Calculated properties

Calculations on BaSrSH₂ in C2/m, #12 with LDA (remark: doubtful: it includes the strain energy of another functional's geometry) yield a mixing enthalpy with respect to P3̄m1 Ba₂SH₂ and P3̄m1 Sr₂SH₂ of 11.72 meV per atom.